First-principles data

Calculations on RuPt5GeSi5 [Pm] with DFT (PBE) yield a D_calc of 12.03 g/cm^3, a mean nearest-neighbor separation of 2.454 Å, a lattice parameter a of 6.083 Å, a lattice constant b of 3.469 Å, a length of lattice vector c of 8.448 Å and a conventional unit-cell parameter β of 93.41 degrees.